Crystal; Symmetry; Case; Theory; Result
Zn2MgTe3(11-20); No. 156; d_slab = 4.4 Å; GGA-PBEsol; "mean distance to the closest neighbouring atom 2.589 Å; slab thickness d between the centres of the outermost atoms 2.919 Å; shortest interatomic distance d_min 2.555 Å"
SnHfS3; Pnma; (010) surface, 3.7 Å film; LDA; "mean distance to the closest neighbouring atom 2.400 Å; slab thickness d between the centres of the outermost atoms 2.876 Å; shortest interatomic distance d_min 2.343 Å"
orthorhombic CuSrO2(001); -; d_slab = 6.0 Å; GGA-PBE; "mean distance to the closest neighbouring atom 2.046 Å; slab thickness d between the centres of the outermost atoms 3.997 Å; shortest interatomic distance d_min 1.858 Å"
Ta3CN2; Cm; (010) surface, 8.9 Å film; GGA-PBEsol; "mean distance to the closest neighbouring atom 2.128 Å; slab thickness d between the centres of the outermost atoms 7.228 Å; shortest interatomic distance d_min 2.003 Å"
zinc-blende ZnS(110); -; d_slab = 7.7 Å; r²SCAN; "mean distance to the closest neighbouring atom 2.272 Å; slab thickness d between the centres of the outermost atoms 5.996 Å; shortest interatomic distance d_min 2.255 Å"
Bi2Se3(100); No. 62; d_slab = 11.6 Å; LDA; "mean distance to the closest neighbouring atom 2.754 Å; slab thickness d between the centres of the outermost atoms 11.05 Å; shortest interatomic distance d_min 2.662 Å"
SbTiO3; R3m; (11-20) surface, 5.6 Å film; r²SCAN; "mean distance to the closest neighbouring atom 1.909 Å; slab thickness d between the centres of the outermost atoms 6.600 Å; shortest interatomic distance d_min 1.807 Å"
Au2Nb3(001); No. 139; d_slab = 7.6 Å; GGA-PBEsol; "mean distance to the closest neighbouring atom 2.816 Å; slab thickness d between the centres of the outermost atoms 6.010 Å; shortest interatomic distance d_min 2.811 Å"
ordered Zr0.5Ti0.5Si(010); No. 26; d_slab = 15.4 Å; GGA-PBEsol; "mean distance to the closest neighbouring atom 2.515 Å; slab thickness d between the centres of the outermost atoms 14.39 Å; shortest interatomic distance d_min 2.376 Å"
FePTe3; No. 12; isolated sheet, number of layers: 1; rVV10; "mean distance to the closest neighbouring atom 2.521 Å; thickness t measured between outermost atomic centres 3.076 Å; lattice constant a 6.742 Å"
wurtzite ZnTe(10-10); -; d_slab = 11.3 Å; GGA-PBE; "mean distance to the closest neighbouring atom 2.624 Å; slab thickness d between the centres of the outermost atoms 9.271 Å; shortest interatomic distance d_min 2.553 Å"
Al4Ba(100); No. 139; d_slab = 11.3 Å; GGA-PBEsol; "mean distance to the closest neighbouring atom 2.827 Å; slab thickness d between the centres of the outermost atoms 9.230 Å; shortest interatomic distance d_min 2.638 Å"
MoN(11-20); No. 194; d_slab = 7.1 Å; GGA-PBE; "mean distance to the closest neighbouring atom 2.102 Å; slab thickness d between the centres of the outermost atoms 5.604 Å; shortest interatomic distance d_min 2.046 Å"
CaCl2; Fm-3m; (110) surface, 4.7 Å film; GGA-PBEsol; "mean distance to the closest neighbouring atom 2.658 Å; slab thickness d between the centres of the outermost atoms 2.633 Å; shortest interatomic distance d_min 2.658 Å"
BiSbSe2Te; R3m; sheet, 2 layers; PBE+D3(BJ); "mean distance to the closest neighbouring atom 2.939 Å; thickness t measured between outermost atomic centres 16.75 Å; average spacing between neighboring layers 9.686 Å"
PdCs2C2(11-20); No. 164; d_slab = 5.8 Å; GGA-PBE; "mean distance to the closest neighbouring atom 2.162 Å; slab thickness d between the centres of the outermost atoms 3.716 Å; shortest interatomic distance d_min 1.272 Å"
Bi2OS2; No. 129; isolated sheet, 2L; PBE+D3(BJ); "mean distance to the closest neighbouring atom 2.503 Å; thickness t measured between outermost atomic centres 24.85 Å; average spacing between neighboring layers 13.86 Å"
ordered Mg0.25Cd0.75S(010); No. 11; d_slab = 3.8 Å; GGA-PBEsol; "mean distance to the closest neighbouring atom 2.447 Å; slab thickness d between the centres of the outermost atoms 2.194 Å; shortest interatomic distance d_min 2.393 Å"
PtSb2; P-3m1; (11-20) surface, 3.9 Å film; GGA-PBEsol; "mean distance to the closest neighbouring atom 2.602 Å; slab thickness d between the centres of the outermost atoms 2.133 Å; shortest interatomic distance d_min 2.602 Å"
rock-salt InN(001); -; d_slab = 13.9 Å; GGA-PBEsol; "mean distance to the closest neighbouring atom 2.308 Å; slab thickness d between the centres of the outermost atoms 11.59 Å; shortest interatomic distance d_min 2.298 Å"
zinc-blende AlSb(110); -; d_slab = 11.0 Å; r²SCAN; "mean distance to the closest neighbouring atom 2.660 Å; slab thickness d between the centres of the outermost atoms 9.240 Å; shortest interatomic distance d_min 2.639 Å"
ordered Hf0.5Ti0.5O2(001); No. 13; d_slab = 7.7 Å; GGA-PBE; "mean distance to the closest neighbouring atom 1.949 Å; slab thickness d between the centres of the outermost atoms 6.098 Å; shortest interatomic distance d_min 1.842 Å"
SnCs2F6(11-20); No. 164; d_slab = 12.6 Å; GGA-PBEsol; "mean distance to the closest neighbouring atom 2.199 Å; slab thickness d between the centres of the outermost atoms 11.94 Å; shortest interatomic distance d_min 1.947 Å"
WNbO4(100); No. 65; d_slab = 10.5 Å; r²SCAN; "mean distance to the closest neighbouring atom 1.958 Å; slab thickness d between the centres of the outermost atoms 9.867 Å; shortest interatomic distance d_min 1.829 Å"
HfZr2N3; P-3m1; (10-10) surface, 5.5 Å film; LDA; "mean distance to the closest neighbouring atom 2.063 Å; slab thickness d between the centres of the outermost atoms 4.204 Å; shortest interatomic distance d_min 2.012 Å"
monoclinic Cr3Te4(001); -; d_slab = 6.1 Å; GGA-PBE; "mean distance to the closest neighbouring atom 2.562 Å; slab thickness d between the centres of the outermost atoms 4.595 Å; shortest interatomic distance d_min 2.490 Å"
ordered Sb2S1.5Te1.5(010); No. 12; d_slab = 6.1 Å; GGA-PBE; "mean distance to the closest neighbouring atom 2.608 Å; slab thickness d between the centres of the outermost atoms 4.349 Å; shortest interatomic distance d_min 2.357 Å"
bcc W(110); -; d_slab = 13.4 Å; GGA-PBEsol; "mean distance to the closest neighbouring atom 2.686 Å; slab thickness d between the centres of the outermost atoms 11.00 Å; shortest interatomic distance d_min 2.664 Å"
Bi3Sr(111); No. 221; d_slab = 5.8 Å; GGA-PBEsol; "mean distance to the closest neighbouring atom 3.331 Å; slab thickness d between the centres of the outermost atoms 3.145 Å; shortest interatomic distance d_min 3.285 Å"
Ni3Sn4; C2/m; (001) surface, 15.0 Å film; GGA-PBEsol; "mean distance to the closest neighbouring atom 2.547 Å; slab thickness d between the centres of the outermost atoms 13.11 Å; shortest interatomic distance d_min 2.458 Å"
MnCoCTe(100); No. 31; d_slab = 4.4 Å; GGA-PBEsol; "mean distance to the closest neighbouring atom 1.987 Å; slab thickness d between the centres of the outermost atoms 3.481 Å; shortest interatomic distance d_min 1.783 Å"
pyrite CuS2(001); -; d_slab = 5.8 Å; GGA-PBE; "mean distance to the closest neighbouring atom 2.167 Å; slab thickness d between the centres of the outermost atoms 4.146 Å; shortest interatomic distance d_min 2.057 Å"